crystal	symmetry	theory	remark	enthalpy of mixing ΔH_mix from the Immm end members Ag₆Cu and Au₆Cu [meV per atom]
AgAu5Cu	Imm2	HSE06	doubtful: the cell and its end members may not have kept one structure	-20.34
CuAu₂Ag₄	Immm, orthorhombic	PET-OMat-S (machine-learned potential)	doubtful: the cell and its end members may not have kept one structure	-36.14